{"compound": "Hf6AlN(11-20) surface", "space_group": "R-3", "system": "8.3 Å film", "method": "mBEEF", "density of electronic states g(E) within roughly 0.2 eV on either side of the Fermi level [states/eV per atom]": 0.928}
{"compound": "HfPo(001) surface", "space_group": "Fm-3m", "system": "11.9 Å film", "method": "r2SCAN meta-GGA", "density of electronic states g(E) within roughly 0.2 eV on either side of the Fermi level [states/eV per atom]": 1.041}
{"compound": "InGa4Al", "space_group": "C2/m", "method": "mBEEF", "remark": "doubtful", "density of electronic states g(E) within roughly 0.2 eV on either side of the Fermi level [states/eV per atom]": 0.387}
{"compound": "Ca3MgAg2", "space_group": "P4/mmm", "method": "vdW-DF-cx", "density of electronic states g(E) within roughly 0.2 eV on either side of the Fermi level [states/eV per atom]": 0.809}
{"compound": "Mg3Pt2PdGa3(10-10) surface", "space_group": "P-62m", "system": "12.0 Å film", "method": "r2SCAN meta-GGA", "remark": "doubtful", "density of electronic states g(E) within roughly 0.2 eV on either side of the Fermi level [states/eV per atom]": 0.358}
{"compound": "WTi2O6(10-10) surface", "space_group": "P-31m", "system": "4.3 Å film", "method": "r2SCAN meta-GGA", "density of electronic states g(E) within roughly 0.2 eV on either side of the Fermi level [states/eV per atom]": 0.252, "spin polarization near the Fermi level [%]": 91.45, "largest single-site spin moment (m_max) [μB]": 0.542}
{"compound": "RhPtPd4(001) surface", "space_group": "C2/m", "system": "8.4 Å film", "method": "DFT (PBEsol)", "density of electronic states g(E) within roughly 0.2 eV on either side of the Fermi level [states/eV per atom]": 2.266}
{"compound": "Ba8La(100) surface", "space_group": "I4/mmm", "system": "6.3 Å film", "method": "r2SCAN meta-GGA", "density of electronic states g(E) within roughly 0.2 eV on either side of the Fermi level [states/eV per atom]": 2.101}
{"compound": "Nb4AlGeC2(11-20) surface", "space_group": "P-6m2", "system": "7.9 Å film", "method": "HSE06 hybrid DFT", "density of electronic states g(E) within roughly 0.2 eV on either side of the Fermi level [states/eV per atom]": 0.443}
{"compound": "Mg5In(100) surface", "space_group": "Amm2", "system": "8.1 Å film", "method": "HSE06 hybrid DFT", "remark": "doubtful", "density of electronic states g(E) within roughly 0.2 eV on either side of the Fermi level [states/eV per atom]": 0.303}
{"compound": "V4WRu(100) surface", "space_group": "Cmmm", "system": "6.3 Å film", "method": "HSE06 hybrid DFT", "density of electronic states g(E) within roughly 0.2 eV on either side of the Fermi level [states/eV per atom]": 0.808}
{"compound": "V3Ni2", "space_group": "I4/mmm", "method": "BLYP", "density of electronic states g(E) within roughly 0.2 eV on either side of the Fermi level [states/eV per atom]": 0.945}